Calculated properties

compound	symmetry	system	functional	result
ScRhSb	Pnma	(101) slab	r2SCAN meta-GGA	work function 3.75 eV
YIn<sub>2</sub>Te<sub>4</sub>	R-3m	-	r2SCAN meta-GGA	magnetic moment 0.00 μB/atom